DFT results

DFT-PBEsol run on orthorhombic LaS₂, (100)-oriented surface, 8.0 Å film finished: IP = 5.87 eV
PBEsol+SOC run on AlGa₃N₄ (R3m), C substitutional on N (site 4 of 4), 1 in 16 (remark: doubtful: the moment doesn't fit the electron count, so bands are partly filled on this k-mesh) finished: net spin magnetization integrated over the cell = 0.575 μ_B, highest spin moment of any atom = 0.163 μ_B, largest magnitude of the atomic orbital moment μ_L = 0.000 μ_B
TASK run on CaNaClBr₂ (Cmcm), neutral antisite Na on the Ca sublattice, 30-atom cell finished: net spin magnetization integrated over the cell = 1 μ_B, highest spin moment of any atom = 0.115 μ_B
DFT-PBEsol run on rocksalt CdO, Sr substitutional on Cd, 1 in 16 (remark: doubtful: the average over energy may be far from the value at the Fermi level itself, and can even change the other way) finished: electronic DOS in a window of about ±0.4 eV centered on the Fermi energy = 0.287 states/eV per atom
DFT-PBEsol run on SnTa₅, thin (010)-oriented layer, about 14 Å thick ({110} on the underlying cubic axes), with V for the outermost Ta (remark: doubtful) finished: vacuum work function = 4.41 eV
DFT (r2SCAN) run on MoRh2Co (I4/mmm), (100) surface, 5.6 Å film finished: vacuum work function = 4.68 eV
PET-OMat-S (machine-learned potential) run on HfRu2FeC (C2/m) finished: atomic volume = 12.8 Å³/atom
DFT (r2SCAN) run on CoRuY₂ (Fm-3m) finished: lowest zone-center optical phonon frequency (negative if imaginary) = 152.2 cm⁻¹
PBEsol+DMFT run on Ga₂V₃N (P4₁32), C substitutional on N, 1 in 4 finished: largest persistent d-electron local moment in the paramagnet = 0.240 μ_B, largest equal-time local magnetic moment of any d shell = 1.845 μ_B
hybrid DFT (HSE06) run on InNi₂Np₂ (P4/mbm), Ga substitutional on In, 1 in 6 (remark: not the ground state) finished: electronic DOS in a window of about ±0.4 eV centered on the Fermi energy = 0.526 states/eV per atom, DOS spin polarization near E_F = 12.95 %, net spin magnetization integrated over the cell = 47.7 μ_B, highest spin moment of any atom = 3.553 μ_B
DFT (r2SCAN) run on In₄V (Im-3m) finished: calculated density = 6.700 g/cc, ⟨d_NN⟩ = 2.738 Å, lattice parameter along the a axis = 6.324 Å, In–neighbour distance averaged over the 2 closest atoms = 2.738 Å
sX-LDA run on Al₃GaAsSb₃ (P3m1), (11-20)-oriented surface, 4.3 Å film finished: IP = 5.81 eV
DFT-PBEsol run on Ra2ScCuO4 (P4/mmm), Ti substituting for Sc, 1 in 4 finished: substitution energy E_sub = 1.57 eV
DFT (r2SCAN) run on CaBe2Ge2-type Ni₂CeAs₂, (100)-oriented surface, 8.3 Å film finished: E_surf = 1.02 J/m^2
DFT (r2SCAN) run on Ga₂MgSiAs₄ (I-42m), (100)-oriented surface, 5.8 Å film finished: vacuum work function = 4.62 eV
DFT-PBEsol run on Sn₃Al₂Ba₃ (P2₁/m), La substitutional on Ba (9-fold site), 1 in 12 finished: lattice parameter along the a axis = 4.819 Å, cell length b = 16.12 Å, unit cell dimension c = 6.808 Å, avg. dopant–NN distance (9 neighbors) = 3.433 Å, relative change in mean atomic volume = -1.189 %
DFT (r2SCAN) run on AgCaSr (C2/m), (001)-oriented surface, 14.5 Å film finished: electronic DOS in a window of about ±0.2 eV centered on the Fermi energy = 0.808 states/eV per atom
AM05 run on Mn4Cr3Ru (Pmmm) (remark: doubtful) finished: electronic DOS in a window of about ±0.4 eV centered on the Fermi energy = 1.358 states/eV per atom, DOS spin polarization near E_F = 9.91 %, highest spin moment of any atom = 2.032 μ_B
BLYP run on CrRbSe₂ (R3m), (11-20)-oriented surface, 5.7 Å film finished: net magnetization = 0.58 μ_B/atom
DFT (r2SCAN) run on Zn₂HgS₃ (P3m1), (11-20)-oriented surface, 3.9 Å film finished: IP = 6.20 eV
DFT (r2SCAN) run on FeLaBaO₄ (I4mm), (100)-oriented surface, 7.5 Å film finished: net magnetization = 0.71 μ_B/atom
DFT-PBEsol run on TlRbCsSb (Imm2) finished: ΔE_f = -0.32 eV per atom
DFT-PBEsol run on Zr₂TeSe (Pmc2₁) finished: atomic volume = 22.0 Å³/atom
DFT (r2SCAN) run on In₃Au₇ (P-3c1) finished: lattice parameter along the a axis = 12.40 Å, unit cell dimension c = 8.643 Å
DFT (LDA) run on Co₂NiTe₄ (I4₁/amd), neutral antisite Co on the Ni sublattice, 28-atom cell finished: electronic DOS in a window of about ±0.4 eV centered on the Fermi energy = 0.574 states/eV per atom
MS-B86bl run on Pd5Te (C2/m) finished: electronic DOS in a window of about ±0.4 eV centered on the Fermi energy = 0.625 states/eV per atom
DFT-PBEsol run on AlCuNiCo (F-43m) finished: electronic DOS in a window of about ±0.2 eV centered on the Fermi energy = 0.775 states/eV per atom, Fermi velocity averaged over the Fermi surface = 2.503 10⁵ m/s
hybrid DFT (HSE06) run on RhV₃Ta₄ (P4/mmm), Mo substitutional on Ta, 1 in 16 finished: electronic DOS in a window of about ±0.4 eV centered on the Fermi energy = 0.805 states/eV per atom
r2SCAN+D3(BJ) run on SnLu₂Cl₂ (P-3m1), two-dimensional structure, 2 layers finished: vacuum work function = 3.47 eV
OFR2 run on NiVP (P-62m), Ag substitutional on Ni, 1 in 9 (remark: doubtful: the average over energy may be far from the value at the Fermi level itself, and can even change the other way) finished: electronic DOS in a window of about ±0.4 eV centered on the Fermi energy = 0.907 states/eV per atom
DFT-PBEsol run on Mo₃W₄ (R3m), (11-20)-oriented surface, 4.4 Å film finished: E_surf = 3.26 J/m^2
DFT (LDA) run on CoRh₄ (R-3m), (11-20)-oriented surface, 7.9 Å film finished: net magnetization = 0.41 μ_B/atom